Q: What does hybrid DFT (HSE06) give for a Mg atom occupying a Ga lattice site neighboring the As vacancy (MgGa–VAs) in GaAs (charge +1, spin 1/2, about C3v symmetry, nucleus: Ga with 4 As at 2.46 to 2.48 Å, 3.82 Å from the atom with the most spin, mean of 6 alike) (remark: this charge is never the stable one; not fully relaxed; the isotropic part lacks core polarization)?
A: The principal ⁶⁹Ga hyperfine value (smallest in size) is 32.6 MHz, the principal ⁶⁹Ga hyperfine value (middle in size) is 33.2 MHz and the principal ⁶⁹Ga hyperfine value (largest in size) is 38.3 MHz.

Q: What does hybrid DFT (HSE06) give for a Sn atom occupying a Ga lattice site neighboring the Ga vacancy (SnGa–VGa) in monoclinic Ga₂O₃ (charge 0, spin 1, on the Ga site with 4 O at a mean 1.84 Å and the Ga site with 4 O at a mean 1.84 Å, about C2h symmetry, nucleus: Ga with 6 O at 1.92 to 2.08 Å, 1.98 Å from the atom with the most spin, mean of 4 alike) (remark: the isotropic part lacks core polarization)?
A: The principal ⁶⁹Ga hyperfine value (smallest in size) is -41.4 MHz, the principal ⁶⁹Ga hyperfine value (middle in size) is -41.7 MHz and the principal ⁶⁹Ga hyperfine value (largest in size) is -42.4 MHz.

Task: estimate the hybrid DFT (HSE06) result for a S atom occupying a P lattice site neighboring the Ga vacancy (SP–VGa) in GaP (charge 0, spin 1, about C3v symmetry, nucleus: Ga with 4 P at 2.36 to 2.37 Å, 4.63 Å from the atom with the most spin, mean of 3 alike) (remark: the isotropic part lacks core polarization).
Answer: principal ⁶⁹Ga hyperfine value (smallest in size) -4.81 MHz, principal ⁶⁹Ga hyperfine value (middle in size) -4.98 MHz and principal ⁶⁹Ga hyperfine value (largest in size) -5.29 MHz

Q: What does hybrid DFT (HSE06) give for Li on Ga's site next to Mg on Ga's site in wurtzite GaN (P63mc) (charge -1, spin 1, about Cs symmetry, nucleus: Ga with 4 N at 1.92 to 1.96 Å, 5.13 Å from the atom with the most spin) (remark: the isotropic part lacks core polarization)?
A: The principal ⁶⁹Ga hyperfine value (smallest in size) is -45.3 MHz, the principal ⁶⁹Ga hyperfine value (middle in size) is -48.4 MHz and the principal ⁶⁹Ga hyperfine value (largest in size) is -49.5 MHz.

Q: What does hybrid DFT (HSE06) give for a Ga atom occupying an Al lattice site neighboring a Hf atom occupying an Al lattice site (GaAl–HfAl) in AlN (charge 0, spin 1/2, about C1 symmetry, nucleus: Ga with 4 N at 1.93 to 1.95 Å, part of the defect, 3.14 Å from the atom with the most spin) (remark: rough, as it's sensitive to the k-mesh; the isotropic part lacks core polarization)?
A: The principal ⁶⁹Ga hyperfine value (smallest in size) is -9.74 MHz, the principal ⁶⁹Ga hyperfine value (middle in size) is -10.8 MHz and the principal ⁶⁹Ga hyperfine value (largest in size) is -13.0 MHz.

Q: What does hybrid DFT (HSE06) give for a Ga atom occupying an Al lattice site neighboring a La atom occupying an Al lattice site (GaAl–LaAl) in alpha-Al₂O₃ (charge +1, spin 1/2, about C1 symmetry, nucleus: Ga with 5 O at 1.82 to 2.12 Å, part of the defect, 2.36 Å from the atom with the most spin) (remark: the isotropic part lacks core polarization)?
A: The principal ⁶⁹Ga hyperfine value (smallest in size) is -50.3 MHz, the principal ⁶⁹Ga hyperfine value (middle in size) is -52.2 MHz and the principal ⁶⁹Ga hyperfine value (largest in size) is -56.8 MHz.